First-principles data

| compound | case | functional | remark | result |
|---|---|---|---|---|
| MoF5 on the (321) surface of molybdenum | - | rev-vdW-DF2 | this method missed its lab check; some starts fell apart, so it may be short-lived | adsorption energy (negative if bound) -4.74 eV; formation energy (against Mo(s), HF(g) and H2(g)) -5.36 eV |
| NH2 on a GaN(0001) slab with OH on three out of four top Ga atoms and H2O on the others | associative (non-dissociative) adsorption at 0.95 nm⁻² | ωB97M-V//r2SCAN+rVV10 | not checked against measurements; the slab has an unscreened polarization field; the surface is metastable, as it has a lower form | adsorption energy (negative if bound) -0.27 eV |
| RuCp2 adsorbed on α-cristobalite SiO2(101) with 4.9 Si-CH3 per nm² | associative (non-dissociative) adsorption at 0.61 nm⁻² | CCSD(T)-corrected RPA+rSE//r2SCAN+rVV10 | not checked against measurements; the cluster correction is less sure than usual | adsorption energy (negative if bound) -0.49 eV |
| WOF3 on the (110) surface of tungsten | - | optB88-vdW//rev-vdW-DF2 | the same calculation in rev-vdW-DF2 missed its lab check | adsorption energy (negative if bound) -4.59 eV; formation energy (against W(s), HF(g), H2O(g) and H2(g)) -4.91 eV |
| atomic Cl adsorbed on fluorinated α-Al2O3(1-102), with 8.2 terminal F and 8.2 bridging F per nm² | coverage 0.82 per nm² | rev-vdW-DF2//r2SCAN+rVV10 | not checked against measurements; the surface is metastable, as it has a lower form; a bond of the surface opens | adsorption energy (negative if bound) -0.83 eV; adsorption energy (against half a free Cl2 molecule) 0.58 eV |
| Al(C2H5)Cl2 adsorbed on the Al/Ir termination of IrAl(110) | - | optB88-vdW//rev-vdW-DF2 | the same calculation in rev-vdW-DF2 missed its lab check | adsorption energy (negative if bound) -2.06 eV; formation energy (against Al(s), CH4(g), HCl(g) and H2(g)) -3.07 eV |
| HfCl4 on non-hydrogen-terminated diamond(100)(2×1) with symmetric dimer rows | associative (non-dissociative) adsorption at 0.99 nm⁻² | RPBE-D3//r2SCAN+rVV10 | the same calculation in r2SCAN+rVV10 missed its lab check | adsorption energy (negative if bound) -1.21 eV |
| HNMe2 adsorbed on bare InP(110) | coverage 0.68 per nm², intact | HSE06-D3//r2SCAN+rVV10 | the same calculation in r2SCAN+rVV10 missed its lab check | adsorption energy (negative if bound) -1.47 eV |